Computed values

LDA gives a two-dimensional structure of BiSbS3 in Cm (number of layers: 2) (remark: doubtful) an EA of 5.16 eV.
GGA-PBE predicts that a V_{Ti}× center in TaTiC2 in R-3m (calculated in a cell of 28 atoms) has a density of states within about 0.4 eV of the Fermi energy of 0.238 states/eV per atom.